Relaxed structures from a DFT study of Ge on Si's site near the interface of pseudomorphic Si0.5Ge0.5 on Si(001)

They can include metastable forms and reference structures, such as a clean host or a free molecule. Learned potentials proposed many of the starting structures, and made any amorphous part.

A periodic cell (Ge61Si179), relaxed in HSE06:
240
Lattice="12.174 0 0 0 12.174 0 0 0 33.1968" pbc="T T T"
Ge 7.907 0.597 0.692
Si 11.59 1.819 0.675
Si 3.043 3.022 0.733
Si 6.67 4.267 0.671
Ge 10.342 5.472 0.668
Ge 1.832 6.67 0.717
Si 5.462 7.969 0.688
Ge 9.114 9.164 0.703
Ge 0.626 10.311 0.701
Si 4.266 11.574 0.728
Ge 0.024 0.022 2.112
Si 3.651 1.208 2.112
Ge 7.246 2.454 2.109
Ge 10.995 3.628 2.1
Si 2.411 4.815 2.112
Ge 6.072 6.112 2.051
Ge 9.786 7.319 2.131
Si 1.227 8.497 2.126
Si 4.892 9.766 2.097
Si 8.476 10.963 2.128
Si 1.863 0.617 3.514
Si 5.441 1.791 3.518
Ge 9.124 3.043 3.522
Si 0.625 4.259 3.521
Ge 4.227 5.476 3.499
Ge 7.896 6.732 3.526
Si 11.637 7.88 3.519
Ge 3.056 9.152 3.509
Si 6.679 10.365 3.511
Ge 10.315 11.558 3.509
Si 6.077 -0.001 4.899
Ge 1.221 2.429 4.944
Ge 4.859 3.619 4.943
Si 0.023 6.065 4.887
Si 3.645 7.307 4.9
Si 7.282 8.567 4.895
Ge 10.992 9.701 4.906
Si 2.466 11.008 4.904
Ge 9.72 1.213 4.994
Ge 8.493 4.875 4.965
Si 7.843 0.618 6.328
Ge 10.393 5.479 6.346
Ge 1.842 6.662 6.311
Ge 5.472 7.905 6.288
Ge 9.119 9.091 6.321
Ge 0.644 10.425 6.333
Si 4.265 11.6 6.275
Si 11.573 1.817 6.376
Si 3.034 3.057 6.365
Si 6.683 4.219 6.354
Ge 3.656 1.217 7.744
Si 7.258 2.415 7.716
Si 10.99 3.627 7.724
Si 2.462 4.851 7.746
Ge 1.201 8.527 7.735
Ge 4.851 9.781 7.697
Ge 8.549 10.991 7.722
Si 0.006 0.043 7.785
Ge 6.08 6.052 7.752
Si 9.717 7.28 7.757
Si 5.482 1.868 9.146
Ge 9.126 3.016 9.075
Si 4.243 5.441 9.149
Si 7.92 6.694 9.122
Ge 6.699 10.372 9.149
Si 10.38 11.55 9.139
Si 1.818 0.624 9.159
Ge 0.628 4.24 9.156
Ge 11.524 7.906 9.179
Ge 3.034 9.154 9.177
Ge 9.737 1.184 10.55
Si 4.831 3.642 10.535
Ge 8.514 4.871 10.515
Si 2.402 11.002 10.532
Ge 6.108 0.066 10.576
Si 1.265 2.418 10.571
Si 0.037 6.08 10.559
Ge 3.659 7.262 10.578
Ge 7.313 8.499 10.563
Si 10.913 9.756 10.552
Ge 10.372 5.497 11.941
Ge 0.587 10.366 11.931
Ge 4.213 11.607 11.949
Si 7.936 0.621 12.009
Ge 11.603 1.807 11.969
Si 3.049 3.052 11.956
Ge 6.666 4.221 11.954
Si 1.821 6.636 11.967
Si 5.49 7.88 11.964
Si 9.123 9.188 11.957
Si 3.643 1.264 13.349
Ge 1.217 8.485 13.337
Ge 4.883 9.724 13.333
Si 7.334 2.424 13.377
Ge 10.961 3.661 13.405
Si 2.435 4.849 13.364
Ge 6.057 6.077 13.413
Ge 9.69 7.345 13.363
Si 8.56 10.984 13.356
Si 12.161 12.151 13.383
Ge 1.827 0.618 14.744
Ge 5.476 1.837 14.771
Si 9.102 3.072 14.773
Si 0.639 4.276 14.761
Si 4.212 5.452 14.796
Si 7.907 6.665 14.792
Ge 11.54 7.95 14.804
Ge 3.062 9.075 14.792
Ge 6.731 10.374 14.762
Si 10.361 11.555 14.751
Ge 9.753 1.23 16.139
Ge 1.227 2.47 16.195
Si 4.867 3.674 16.18
Si 8.516 4.866 16.169
Ge 0.012 6.07 16.195
Si 3.654 7.249 16.199
Ge 7.314 8.495 16.195
Si 10.94 9.788 16.191
Ge 2.435 10.948 16.202
Si 6.054 12.169 16.175
Si 6.691 4.281 17.54
Ge 7.886 0.601 17.57
Si 11.563 1.834 17.579
Si 3.083 3.06 17.576
Si 10.323 5.454 17.562
Si 1.848 6.697 17.587
Si 5.452 7.896 17.57
Si 9.156 9.133 17.575
Si 0.576 10.353 17.575
Si 4.279 11.569 17.578
Si 12.167 0.006 18.933
Si 3.664 1.224 18.93
Si 7.287 2.473 18.934
Si 10.943 3.649 18.935
Si 2.446 4.87 18.941
Si 6.087 6.087 18.928
Si 9.75 7.294 18.919
Si 1.212 8.527 18.926
Si 4.868 9.733 18.926
Si 8.526 10.928 18.952
Si 1.828 0.614 20.282
Si 5.477 1.837 20.297
Si 9.12 3.048 20.295
Si 0.606 4.26 20.284
Si 4.268 5.479 20.298
Si 7.917 6.699 20.281
Si 11.568 7.903 20.288
Si 3.038 9.139 20.285
Si 6.692 10.333 20.295
Si 10.347 11.566 20.297
Si 6.088 0 21.642
Si 1.215 2.435 21.644
Si 8.521 4.877 21.65
Si 0.003 6.083 21.65
Si 3.652 7.31 21.645
Si 10.958 9.734 21.646
Si 2.433 10.963 21.646
Si 9.73 1.218 21.65
Si 4.868 3.656 21.661
Si 7.304 8.514 21.654
Si 7.909 0.605 23.009
Si 11.561 1.827 23.003
Si 3.037 3.046 23.008
Si 6.697 4.264 23.011
Si 10.349 5.48 23.008
Si 1.828 6.697 23.006
Si 5.477 7.911 23.009
Si 9.132 9.128 23.007
Si 0.608 10.348 23.004
Si 4.261 11.569 23.002
Si 12.17 0.001 24.363
Si 3.65 1.219 24.362
Si 7.305 2.434 24.366
Si 10.956 3.653 24.365
Si 2.433 4.872 24.367
Si 6.085 6.087 24.37
Si 9.741 7.304 24.368
Si 1.216 8.523 24.364
Si 4.869 9.741 24.361
Si 8.521 10.954 24.366
Si 1.823 0.612 25.719
Si 5.477 1.826 25.721
Si 9.131 3.041 25.725
Si 0.606 4.266 25.724
Si 4.259 5.476 25.725
Si 7.914 6.694 25.726
Si 11.565 7.916 25.726
Si 3.043 9.132 25.719
Si 6.694 10.345 25.722
Si 10.345 11.566 25.725
Si 6.085 -0.001 27.078
Si 9.739 1.217 27.086
Si 1.218 2.44 27.08
Si 4.87 3.649 27.083
Si 8.521 4.866 27.084
Si 12.172 6.091 27.086
Si 3.648 7.305 27.077
Si 7.302 8.52 27.082
Si 10.954 9.742 27.086
Si 2.434 10.96 27.075
Si 7.907 0.608 28.439
Si 11.569 1.828 28.441
Si 3.044 3.046 28.44
Si 6.695 4.255 28.444
Si 10.346 5.477 28.444
Si 1.826 6.701 28.443
Si 5.474 7.906 28.434
Si 9.125 9.133 28.443
Si 0.612 10.354 28.436
Si 4.258 11.566 28.435
Si 0.012 0.004 29.799
Si 3.65 1.218 29.796
Si 7.298 2.427 29.806
Si 10.96 3.651 29.802
Si 2.44 4.875 29.799
Si 6.079 6.081 29.797
Si 9.729 7.303 29.799
Si 1.218 8.533 29.797
Si 4.867 9.734 29.785
Si 8.517 10.961 29.802
Si 11.56 7.919 31.143
Si 6.682 10.349 31.15
Si 10.355 11.574 31.146
Si 1.837 0.606 31.17
Si 5.464 1.827 31.166
Si 9.131 3.036 31.156
Si 0.62 4.254 31.155
Si 4.26 5.479 31.17
Si 7.897 6.695 31.157
Si 3.049 9.134 31.155
Si 9.767 1.221 32.516
Si 1.237 2.435 32.531
Si 4.844 3.647 32.536
Si 8.483 4.854 32.501
Si 0.006 6.091 32.483
Si 3.668 7.319 32.519
Si 7.276 8.524 32.509
Si 10.954 9.747 32.494
Si 2.474 10.958 32.527
Si 6.054 12.164 32.512

A periodic cell (Ge121Si359), relaxed in HSE06:
480
Lattice="12.174 12.174 0 -12.174 12.174 0 0 0 33.1968" pbc="T T T"
Si -0.584 1.819 0.675
Ge -1.831 5.472 0.667
Ge 1.832 6.67 0.717
Si -6.711 7.969 0.688
Si 5.463 7.969 0.688
Ge -3.06 9.164 0.703
Ge 9.114 9.164 0.703
Ge 0.627 10.311 0.701
Si -7.907 11.574 0.727
Si 4.267 11.574 0.727
Ge -4.267 12.771 0.691
Ge 7.906 12.771 0.691
Si -0.584 13.993 0.675
Si -9.131 15.196 0.733
Si 3.043 15.196 0.733
Si -5.503 16.441 0.671
Si 6.671 16.441 0.671
Ge -1.831 17.646 0.667
Ge 1.832 18.844 0.717
Ge 0.627 22.485 0.701
Ge 0.024 0.022 2.112
Ge -1.179 3.629 2.099
Si 2.412 4.815 2.112
Ge -6.102 6.112 2.051
Ge 6.072 6.113 2.051
Ge -2.389 7.319 2.13
Si 1.227 8.497 2.125
Si -7.282 9.766 2.096
Si 4.892 9.766 2.096
Si -3.698 10.963 2.127
Si 8.476 10.963 2.127
Ge 0.024 12.196 2.112
Si -8.523 13.382 2.112
Si 3.651 13.382 2.112
Ge -4.928 14.628 2.108
Ge 7.246 14.629 2.109
Ge -1.178 15.803 2.099
Si 2.412 16.989 2.112
Ge -2.389 19.493 2.131
Si 1.227 20.671 2.125
Si 0.625 4.259 3.521
Ge 4.227 5.476 3.499
Ge -4.278 6.732 3.526
Si -0.537 7.88 3.519
Ge -9.118 9.152 3.508
Ge 3.056 9.153 3.508
Si -5.495 10.366 3.511
Si 6.679 10.366 3.511
Ge -1.859 11.558 3.509
Ge 10.315 11.558 3.509
Si -10.311 12.79 3.514
Si 1.863 12.791 3.514
Si -6.733 13.965 3.518
Si 5.441 13.965 3.518
Ge -3.05 15.218 3.522
Ge 9.124 15.218 3.522
Si 0.625 16.433 3.521
Ge 4.228 17.65 3.499
Ge -4.278 18.906 3.527
Si -0.537 20.054 3.519
Ge 1.222 2.429 4.943
Si 0.023 6.065 4.886
Si 3.645 7.307 4.899
Si -4.891 8.567 4.894
Si 7.282 8.567 4.895
Ge -1.182 9.701 4.906
Si -9.708 11.008 4.904
Si 2.466 11.008 4.903
Si -6.096 12.173 4.898
Si 6.078 12.173 4.898
Ge 1.222 14.603 4.943
Ge -7.315 15.793 4.942
Ge 4.859 15.793 4.943
Si 0.024 18.239 4.886
Si 3.645 19.481 4.899
Ge -1.182 21.875 4.906
Ge -3.68 4.875 4.965
Ge -2.453 13.387 4.993
Ge 9.721 13.387 4.993
Ge -3.681 17.049 4.965
Ge -1.78 5.479 6.347
Ge 1.843 6.662 6.311
Ge -6.702 7.905 6.288
Ge 5.472 7.905 6.289
Ge -3.055 9.091 6.321
Ge 0.644 10.425 6.333
Si -7.909 11.6 6.275
Si 4.264 11.6 6.275
Si -4.331 12.792 6.328
Si 7.843 12.793 6.328
Ge -1.781 17.653 6.346
Ge 1.843 18.836 6.311
Ge -3.055 21.265 6.322
Ge 0.644 22.598 6.334
Si -0.6 1.817 6.376
Si 3.034 3.057 6.365
Si -0.6 13.991 6.376
Si 3.034 15.232 6.366
Si -5.491 16.393 6.354
Si 6.683 16.393 6.354
Si -1.183 3.627 7.724
Si 2.462 4.851 7.746
Ge 1.201 8.527 7.734
Ge -7.323 9.781 7.697
Ge 4.85 9.781 7.698
Ge -3.625 10.99 7.721
Ge 8.548 10.991 7.721
Ge -8.518 13.391 7.744
Ge 3.655 13.391 7.744
Si -4.916 14.589 7.716
Si 7.258 14.589 7.716
Si -1.183 15.801 7.724
Si 2.463 17.026 7.747
Ge 1.201 20.7 7.736
Si 0.007 0.043 7.786
Si -2.456 7.28 7.757
Si 0.006 12.217 7.785
Ge -6.094 18.226 7.752
Ge 6.08 18.226 7.752
Si -2.456 19.454 7.757
Si -4.254 6.695 9.123
Ge -5.475 10.372 9.15
Ge 6.698 10.372 9.15
Si -1.794 11.55 9.14
Si 10.38 11.55 9.14
Si -6.691 14.042 9.146
Si 5.482 14.042 9.146
Ge -3.047 15.19 9.075
Ge 9.127 15.19 9.075
Si -4.253 18.868 9.123
Ge 0.629 4.239 9.157
Si 4.243 5.442 9.15
Ge -0.649 7.906 9.18
Ge -9.139 9.154 9.178
Ge 3.033 9.155 9.178
Si -10.356 12.797 9.161
Si 1.817 12.797 9.16
Ge 0.628 16.414 9.157
Si 4.244 17.617 9.151
Ge -0.65 20.079 9.181
Ge -3.66 4.871 10.515
Si -9.771 11.002 10.533
Si 2.4 11.002 10.534
Si -7.342 15.816 10.536
Si 4.832 15.816 10.535
Ge -3.659 17.045 10.515
Si 1.268 2.417 10.573
Si 0.037 6.08 10.559
Ge 3.659 7.263 10.578
Ge -4.861 8.499 10.563
Ge 7.313 8.499 10.563
Si -1.261 9.756 10.552
Ge -6.066 12.24 10.576
Ge 6.108 12.241 10.576
Ge -2.437 13.358 10.55
Ge 9.738 13.358 10.55
Si 1.265 14.592 10.571
Si 0.036 18.252 10.562
Ge 3.66 19.438 10.581
Si -1.261 21.93 10.552
Ge -1.801 5.497 11.941
Ge 0.584 10.367 11.935
Ge -1.803 17.668 11.946
Ge 0.587 22.539 11.931
Ge -0.57 1.807 11.97
Si 3.053 3.051 11.96
Si 1.821 6.636 11.967
Si -6.682 7.884 11.969
Si 5.49 7.881 11.965
Si -3.051 9.188 11.958
Si 9.124 9.188 11.958
Ge -7.96 11.607 11.951
Ge 4.212 11.607 11.95
Si -4.238 12.796 12.011
Si 7.936 12.796 12.01
Ge -0.571 13.981 11.971
Si 3.049 15.227 11.956
Ge -5.508 16.395 11.955
Ge 6.666 16.395 11.954
Si 1.822 18.81 11.968
Ge 1.216 8.485 13.338
Ge -7.287 9.729 13.339
Ge 4.883 9.724 13.333
Si 3.642 13.438 13.349
Ge 1.218 20.659 13.338
Ge -1.212 3.661 13.405
Si 2.436 4.849 13.364
Ge 6.058 6.077 13.413
Ge -2.484 7.345 13.363
Si -3.614 10.984 13.357
Si 8.56 10.984 13.356
Si -0.018 12.154 13.388
Si -8.526 13.436 13.354
Si -4.84 14.598 13.378
Si 7.334 14.598 13.378
Ge -1.215 15.83 13.411
Si 2.435 17.023 13.364
Ge 6.057 18.251 13.414
Ge -2.483 19.519 13.364
Si -0.012 24.325 13.383
Ge -10.346 12.792 14.745
Ge 1.826 12.792 14.745
Si -3.072 3.072 14.774
Si 0.64 4.276 14.762
Si 4.213 5.452 14.796
Si -4.267 6.665 14.792
Ge -0.634 7.95 14.805
Ge 3.063 9.075 14.793
Ge -5.439 10.381 14.77
Ge 6.731 10.374 14.763
Si -1.819 11.559 14.759
Si 10.362 11.556 14.752
Ge -6.691 14.008 14.778
Ge 5.475 14.01 14.771
Si -3.074 15.239 14.78
Si 0.639 16.449 14.762
Si 4.212 17.626 14.797
Si -4.266 18.839 14.792
Ge -0.632 20.124 14.805
Ge 3.063 21.25 14.794
Ge 9.754 13.404 16.139
Ge 1.227 2.471 16.195
Si -3.659 4.866 16.169
Ge 0.011 6.071 16.195
Si 3.655 7.249 16.199
Ge -4.86 8.495 16.194
Ge 7.316 8.495 16.195
Si -1.235 9.788 16.191
Ge 2.436 10.948 16.202
Ge -9.731 10.951 16.203
Si -6.09 12.18 16.198
Si 6.054 12.169 16.175
Ge -2.451 13.393 16.162
Ge 1.22 14.642 16.195
Si -7.306 15.848 16.179
Si 4.864 15.847 16.18
Si -3.658 17.039 16.168
Ge 0.012 18.244 16.196
Si 3.654 19.423 16.2
Si -1.231 21.963 16.192
Si -5.48 16.445 17.539
Si 6.688 16.454 17.54
Si -0.612 1.837 17.579
Si -1.853 5.458 17.562
Si 1.848 6.697 17.588
Si -6.721 7.896 17.57
Si 5.455 7.891 17.57
Si -3.021 9.143 17.575
Si 0.575 10.353 17.575
Si -7.886 11.572 17.58
Si 4.28 11.567 17.578
Si -4.286 12.776 17.569
Ge 7.887 12.775 17.57
Si -0.62 14.005 17.579
Si -9.09 15.233 17.576
Si 3.079 15.232 17.576
Si -1.851 17.627 17.562
Si 1.848 18.871 17.588
Si -3.015 21.307 17.575
Si 0.581 22.529 17.575
Si -0.006 0.008 18.932
Si -1.232 3.652 18.935
Si 2.446 4.87 18.94
Si -6.088 6.088 18.927
Si -2.427 7.301 18.918
Si 1.212 8.527 18.925
Si -7.307 9.733 18.926
Si 4.869 9.73 18.925
Si -3.659 10.958 18.929
Si -0.007 12.181 18.933
Si -8.51 13.397 18.93
Si 3.664 13.396 18.929
Si -4.878 14.618 18.912
Si 7.287 14.647 18.933
Si -1.231 15.822 18.935
Si 2.446 17.043 18.941
Si -6.085 18.254 18.927
Si -2.424 19.468 18.919
Si 1.212 20.701 18.926
Si 8.527 10.928 18.951
Si 0.606 4.261 20.283
Si 4.269 5.477 20.297
Si -4.258 6.7 20.28
Si -0.606 7.904 20.287
Si -9.136 9.139 20.286
Si 3.039 9.138 20.285
Si -5.48 10.34 20.288
Si 6.692 10.332 20.294
Si -1.833 11.57 20.289
Si 10.347 11.567 20.297
Si -10.346 12.788 20.282
Si 1.828 12.787 20.282
Si -6.691 14.007 20.29
Si 5.477 14.011 20.296
Si -3.056 15.215 20.288
Si 9.12 15.223 20.295
Si 0.607 16.433 20.284
Si 4.268 17.652 20.298
Si -4.257 18.871 20.28
Si -0.605 20.077 20.287
Si 1.215 2.436 21.643
Si -3.653 4.878 21.649
Si 0.003 6.084 21.648
Si 3.652 7.309 21.644
Si -4.868 8.519 21.648
Si -1.22 9.737 21.64
Si -9.741 10.963 21.645
Si 2.433 10.962 21.645
Si -6.086 12.173 21.641
Si 6.088 12.173 21.641
Si -2.443 13.392 21.649
Si 9.73 13.393 21.649
Si 1.215 14.609 21.644
Si -3.654 17.046 21.644
Si 0.004 18.257 21.649
Si 3.652 19.484 21.644
Si -1.216 21.908 21.645
Si 7.305 8.513 21.652
Si -7.302 15.827 21.655
Si 4.868 15.83 21.66
Si -0.612 1.828 23.003
Si 3.04 3.045 23.004
Si -1.825 5.48 23.007
Si 1.828 6.697 23.005
Si -6.696 7.914 23.005
Si 5.477 7.911 23.008
Si -3.042 9.129 23.005
Si 0.605 10.35 23
Si -7.913 11.569 23.002
Si 4.261 11.569 23.001
Si -4.265 12.779 23.007
Si 7.909 12.779 23.008
Si -0.612 14.001 23.003
Si 3.037 15.22 23.008
Si -5.476 16.437 23.01
Si 6.698 16.439 23.01
Si -1.826 17.651 23.004
Si 1.828 18.871 23.006
Si -3.042 21.302 23.006
Si 0.608 22.522 23.004
Si -1.218 3.653 24.364
Si 2.434 4.871 24.364
Si -6.088 6.089 24.367
Si 6.085 6.086 24.368
Si -2.433 7.305 24.366
Si 1.215 8.524 24.36
Si -7.305 9.742 24.36
Si 4.869 9.741 24.36
Si -3.653 10.954 24.365
Si 8.521 10.954 24.365
Si -0.004 12.175 24.361
Si 12.17 12.175 24.362
Si -8.524 13.393 24.361
Si 3.651 13.393 24.361
Si -4.869 14.608 24.364
Si 7.305 14.609 24.365
Si -1.218 15.827 24.364
Si 2.433 17.046 24.366
Si -2.434 19.476 24.365
Si 1.216 20.697 24.363
Si -3.043 3.041 25.724
Si 0.607 4.266 25.723
Si 4.259 5.475 25.724
Si -4.26 6.695 25.724
Si -0.609 7.917 25.725
Si -9.13 9.132 25.718
Si 3.042 9.133 25.717
Si -5.48 10.346 25.721
Si 6.694 10.346 25.721
Si -1.829 11.566 25.724
Si 10.345 11.566 25.724
Si -10.35 12.786 25.718
Si 1.824 12.786 25.718
Si -6.697 14 25.72
Si 5.477 14.001 25.72
Si -3.043 15.215 25.724
Si 0.606 16.44 25.724
Si 4.26 17.651 25.724
Si -4.26 18.868 25.724
Si -0.609 20.089 25.724
Si 1.218 2.44 27.079
Si -3.653 4.866 27.083
Si -0.001 6.091 27.084
Si 3.648 7.305 27.075
Si -4.871 8.52 27.081
Si 7.303 8.52 27.081
Si -1.22 9.742 27.085
Si -9.74 10.96 27.074
Si 2.434 10.96 27.074
Si -6.089 12.173 27.077
Si 6.085 12.173 27.077
Si -2.435 13.391 27.085
Si 9.739 13.391 27.085
Si 1.218 14.614 27.079
Si -7.303 15.824 27.082
Si 4.871 15.824 27.081
Si -3.653 17.039 27.084
Si -0.002 18.265 27.085
Si 3.648 19.479 27.076
Si -1.22 21.915 27.084
Si -0.605 1.828 28.44
Si 3.044 3.046 28.439
Si -1.827 5.477 28.442
Si 1.826 6.701 28.442
Si -6.7 7.906 28.433
Si 5.474 7.906 28.433
Si -3.049 9.133 28.443
Si 9.125 9.132 28.443
Si 0.612 10.354 28.435
Si -7.916 11.566 28.434
Si 4.258 11.566 28.434
Si -4.266 12.782 28.439
Si 7.907 12.782 28.439
Si -0.604 14.002 28.44
Si 3.045 15.22 28.439
Si -5.478 16.429 28.443
Si 6.696 16.429 28.443
Si -1.828 17.651 28.443
Si 1.826 18.875 28.442
Si 0.612 22.528 28.435
Si -1.214 3.651 29.801
Si 2.44 4.875 29.798
Si 6.079 6.081 29.796
Si -2.445 7.303 29.798
Si 1.218 8.533 29.796
Si -7.307 9.734 29.784
Si 4.867 9.734 29.784
Si -3.656 10.961 29.801
Si 8.518 10.961 29.801
Si -12.162 12.178 29.798
Si 0.013 12.178 29.799
Si -8.524 13.392 29.796
Si 3.65 13.392 29.795
Si -4.876 14.601 29.805
Si 7.298 14.601 29.805
Si -1.214 15.825 29.801
Si 2.44 17.049 29.798
Si 6.079 18.255 29.796
Si -2.445 19.477 29.798
Si 1.218 20.707 29.796
Si -0.614 7.919 31.143
Si -5.492 10.349 31.149
Si 6.682 10.349 31.149
Si -1.818 11.574 31.146
Si 10.355 11.574 31.146
Si -0.614 20.093 31.143
Si 0.621 4.254 31.155
Si 4.26 5.48 31.169
Si -4.276 6.695 31.157
Si -9.125 9.134 31.155
Si 3.049 9.134 31.155
Si -10.336 12.78 31.169
Si 1.838 12.78 31.169
Si -6.71 14.002 31.165
Si 5.464 14.002 31.165
Si -3.043 15.21 31.155
Si 9.131 15.21 31.155
Si 0.621 16.428 31.155
Si 4.26 17.654 31.169
Si -4.277 18.869 31.156
Si 1.237 2.435 32.53
Si -3.69 4.854 32.501
Si 0.006 6.091 32.482
Si 3.668 7.32 32.519
Si -4.897 8.524 32.509
Si 7.276 8.524 32.509
Si -1.219 9.747 32.494
Si -9.7 10.958 32.526
Si 2.474 10.958 32.526
Si -6.12 12.164 32.511
Si 6.054 12.164 32.511
Si -2.406 13.395 32.516
Si 9.768 13.395 32.516
Si 1.238 14.609 32.53
Si -7.33 15.821 32.536
Si 4.844 15.821 32.536
Si -3.69 17.028 32.5
Si 0.006 18.265 32.482
Si 3.669 19.493 32.519
Si -1.219 21.921 32.494
